First-principles data

CsLuS₂(11-20) surface (#166), film 4.0 angstroms in thickness
functional: PBEsol
EA: 2.20 eV